Computed values

At the r²SCAN level, Sc8Ni6InSn (P2/m) (remark: doubtful: the cell and its end members may not have kept one structure) shows a formation energy referenced to the R3̄m phases of Sc₄Ni₃In and Sc₄Ni₃Sn of -1.002 meV/atom.